DFT results

the reaction Mo(CH2CHCH2)Cp(CO)2* + H* → MoCp(CO)2* + CH3CHCH2* on Mo(110) was studied in optB88-vdW//rev-vdW-DF2 (remark: this method puts whole depositions too far uphill), where its reaction energy for separately adsorbed reactants and products equals -0.72 eV.
The etch step (*O)2SiF2 + NH3(g) → (*O)SiF2(NH2) + *OH (NH3 breaking the Si-O back bond; once the site has reacted with 1 HF) on amorphous SiO2 with 4.1 OH per nm² (at the Si that starts bonded to F at 1.57, F at 1.58, O at 1.59 and O at 1.61 Å, whose 1.59 Å bond breaks, 1.45 nm² cell) was studied in rev-vdW-DF2//r2SCAN+rVV10 (remark: not checked against measurements; one patch of a glass that a learned potential made; one site of one small amorphous model; other bonds change too; the surface is metastable, as it has a lower form), where its relative energy of the product (separated reactants = 0) equals -0.05 eV.
Within rev-vdW-DF2//r2SCAN+rVV10, the reaction PH2* → PH* + H* (decomposition of an adsorbed fragment; the group's H moves to a surface C atom that is two bonds from its site) at two neighbouring top atoms (C-PH2 and bare C) on otherwise H-covered 4H-SiC(000-1) (surface cell area 0.98 nm²) (remark: r2SCAN+rVV10 missed its lab check on barriers) is found to have an activation energy Ea of 0.40 eV and a reverse barrier height Eb,rev of 1.36 eV.
Within scalar-relativistic r2SCAN, an isolated pair of neutral Hf and Au atoms (lowest electronic state found, classical scattering by the repulsive part of the potential, Hf striking Au at rest, by laboratory energy) (remark: not checked against measurements) is found to have a cross-section for nuclear stopping at an energy of 191 eV of 511 eV Å², a cross-section for nuclear stopping at an energy of 572 eV of 1030 eV Å², a cross-section for nuclear stopping at an energy of 1906 eV of 2070 eV Å² and a cross-section for nuclear stopping at an energy of 5719 eV of 3680 eV Å².
Os_Ru at the (0001) I2 stacking fault in hexagonal Ru (ruthenium metal) (P6₃/mmc, no. 194) was studied in RPBE on r2SCAN geometries (remark: not checked against measurements), where its ΔE_seg (site adjacent to the fault plane, nearest position, negative = segregation favored) equals 0.022 eV and its segregation energy at the lowest-energy site near the fault (negative = bound) equals -0.008 eV.
The etch step (*O)(*Si)(*SiF)SiF + HF(g) → (*Si)(*SiF)SiF2···*OH (HF adding across the Si-O back bond; O inserted in one of its back bonds) on Si(100)-(2×1), with one F on each dimer atom (1.18 nm² cell) was studied in HSE06-D3(BJ)//r2SCAN+rVV10 with a CCSD(T) cluster correction (remark: r2SCAN+rVV10 missed its lab check on barriers), where its barrier height ΔE‡ above the adsorbed pre-reaction complex equals 1.35 eV, its transition-state energy minus the sum of the isolated reactant energies equals 1.01 eV and its back-reaction barrier equals 0.50 eV.
Within r2SCAN+rVV10, a single Au adatom at a B step (with a triangular microfacet) of Cu(111) (remark: this method missed its lab check on metal adatoms) is found to have an adsorption energy at the step foot, relative to the free atom (negative = bound) of -4.151 eV.
Within HSE, P at the O position (P_O) in monoclinic InGaZnO₄ (indium gallium zinc oxide) (P2/m, no. 10) (ordered-cation cell, O site, neighbours 3 In + 1 Zn, d_avg = 2.12 Å, M = 0 μB (q = +7), M = 1 μB (q = +6), metastable at q = +6) (remark: it has rearranged away from the named sites; one charge is never the lowest (negative U); an unsure charge correction; such values missed their lab check) is found to have an energy released on relaxing charge state +7 from the equilibrium geometry of charge state +6 to its own of 1.19 eV, a mean number of phonons emitted (Huang–Rhys factor) on relaxing in charge state +7 from the charge +6 geometry of 55, a ħω_eff, charge state q = +7, along the +7/+6 configuration coordinate of 18 meV, a ħω_eff, charge state q = +6, along the +7/+6 configuration coordinate of 16 meV and an emission bandwidth at 0 K for hole capture by a center of charge +6 of 0.46 eV.
the reaction Ir(EtCp)(chd)* + O* → Ir(chd)* + cyclo[C(CH2CH3)(O)CHCHCHCH]* on Ir(111) (chd: 1,3-cyclohexadiene) was studied in r2SCAN+rVV10//rev-vdW-DF2 (remark: this method puts whole depositions too far uphill), where its reaction energy for separately adsorbed reactants and products equals -2.60 eV.
Within CCSD(T)//ωB97X-D3(BJ), gaseous SO2Br2 (name: dibromodioxosulfur) (remark: not checked against measurements) is found to have a vertical IP of 11.31 eV, an adiabatic ionisation energy of 11.00 eV, a vertical electron affinity of 1.59 eV, an adiabatic electron affinity EA_ad of 3.09 eV and a vertical detachment energy of the anion of 4.10 eV.
Re on Zr's site in monoclinic ZrO2 (P21/c) (in its lowest form at each charge) was studied in r²SCAN (remark: the supercell may bias an open shell's anisotropy; not checked against measurements), where its linear strain dependence of the formation energy under in-plane biaxial tension on (001), defect charge +2, Fermi level pinned at the valence band edge equals 151 meV/% and its slope of defect formation energy vs. tensile strain, uniaxial stress along [100], charge +2, Fermi level at the valence band edge equals 98 meV/%.
the aqueous cleavage of the Sn-O bond of Sn(OH)3-OSn(OH)3 (a cluster model of SnO2) by water (1 further explicit water, in pure water, hydrolysis) was studied in r2SCAN-D4/SMD//B3LYP-D4 (remark: this method missed its lab check; the metal has fewer neighbors than in many solids, so may react far more easily than its film; the metal may hold too few waters; ωB97M-V's barriers on metals are below measured ones; forms with a further bridge, which can be much lower, were left out), where its Gibbs free energy barrier at 25 °C (largest rise from the reactants or any preceding minimum) equals 33.4 kJ mol⁻¹ and its decadic logarithm of the Eyring–Polanyi rate per bond in s⁻¹ at 25 °C in neat water equals 6.9.
The reaction Hf(MeCp)2Me2 → Hf(MeCp)Me2* + MeCp* (Hf(MeCp)2Me2 = dimethylbis(methylcyclopentadienyl)hafnium) on bare W(110) (1.13 nm² cell) was studied in optB88-vdW//r2SCAN+rVV10 (remark: not checked against measurements; other bonds change too), where its reaction energy from the separated reactants to the adsorbed products equals -1.67 eV.
the reactant complex of the gas-phase abstraction Ru(cymene)(tmm) + OH → Ru(cyclo[C(C(CH3)2)CHCHC(CH3)CHCH])(tmm) + H2O (doublet; cymene: p-cymene, tmm: trimethylenemethane) was studied in PBE0-D3(BJ)//ωB97X-D3(BJ) (remark: not checked against measurements), where its enthalpy minus the summed enthalpies of the isolated reactants, all at 298 K equals -139.8 kJ mol⁻¹.
gaseous CoCp(NH3)⁺ (quartet, cation of: ammine(cyclopentadienyl)cobalt) was studied in B2GP-PLYP-D3(BJ)//ωB97X-D3(BJ) (remark: the doublet is spin-contaminated, so the true gap may differ much), where its doublet-state electronic energy with respect to the quartet state equals 0.65 eV.
the gas-phase dissociative ionization e⁻ + MnMe(CO) → MnMe + CO⁺ + 2 e⁻ was studied in PBE0-D3(BJ)//ωB97X-D3(BJ) (remark: not checked against measurements; a structure keeps a stray imaginary mode; a ground state's spin is unsure), where its 0 K thermochemical threshold energy equals 14.90 eV.
the gas-phase reaction GeH2(PMe3) → GeH2 + PMe3 was studied in CCSD(T)//PBE0-D3(BJ) (remark: not checked against measurements), where its bond dissociation energy at 298 K (as an enthalpy) equals 138.9 kJ mol⁻¹.
GaMe3 adsorbed on hydroxylated wurtzite ZnO(0001), with 5.6 bridging OH per nm² (non-dissociative adsorption, θ = 0.92 nm⁻²) was studied in ωB97M-V//r2SCAN+rVV10 (remark: not checked against measurements; the slab has an unscreened polarization field; at best metastable, as a reacted form is lower in r2SCAN+rVV10; a bond of the surface opens), where its electronic adsorption energy ΔE_ads, exothermic negative equals -1.64 eV.
The etch step *Hf + *OH + HI(g) → *Hf-I + H2O(g) (HI turning OH into H2O) on hydroxylated monoclinic HfO2(-111), with 2.3 terminal OH, 2.3 bridging OH and 2.3 H2O per nm² (1.31 nm² cell) was studied in HSE06-D3(BJ)//r2SCAN+rVV10 (remark: not checked against measurements; no saddle was found), where its overall energy barrier, desorption included (largest energy rise from any state to any later state) equals 1.07 eV.
the gas-phase dissociative electron attachment e⁻ + SiF2I2 → SiF2I + I⁻ was studied in CCSD(T)//ωB97X-D3(BJ) (remark: not checked against measurements), where its 0 K thermochemical threshold energy equals 0.20 eV.
Within rev-vdW-DF2 with HSE06 band edges, Zn on B's site in c-BAs (with the pure elements as reservoirs) (remark: not checked against measurements) is found to have a formation energy with the Fermi level at midgap of 1.49 eV and a ground-state defect charge for EF − EV = Eg/2 of -1 e.
the reaction C2H5* → C2H4* + H* on Pt(111) was studied in rev-vdW-DF2 (remark: this method missed its lab check), where its activation energy from the adsorbed reactant equals 0.61 eV.
Ru-terminated CsCl-type RuAl(210) with a flat, clean surface (primitive surface cell) was studied in LAK + Boltzmann transport (remark: the same calculation in r2SCAN missed its lab check on pure metals), where its complement of the specularity parameter, 1 - p (0 for specular scattering) equals 0.681, its (ρ_film − ρ0)·t/2 for a thick film with two identical surfaces, averaged over current directions equals 6.88 μΩ cm nm, its resistivity increase due to surface scattering times film thickness, per surface, for thick films carrying current along [001] equals 1.21 μΩ cm nm, its resistivity increase due to surface scattering times film thickness, per surface, for thick films carrying current along [1-20] equals 12.47 μΩ cm nm, its complement of the specularity parameter, 1 - p, before structural relaxation (0 for specular scattering) equals 0.676 and its (ρ − ρ_bulk)·d per surface of a thick film in the fully diffuse limit equals 10.10 μΩ cm nm.
Within RPBE + transition-state theory with r2SCAN vibrations, V_Pt–V_Al complex in cubic PtAl₂ (platinum dialuminide) (Fm-3m, no. 225) (remark: the same calculation in r2SCAN missed its lab check on diffusion in compounds) is found to have a log10 of the defect diffusion coefficient in cm²/s at 300 °C of -12.2.